Calculated properties

DFT-PBEsol run on W at the Σ5 twist boundary on the (001) plane of bcc Mo, with 1.01 solute atoms per square nanometre (remark: the same calculation in r2SCAN missed its lab check; the solute's site lies off the boundary plane) finished: E_seg at the most stable site (reference: most stable site in bulk Mo, negative = bound) = 0.03 eV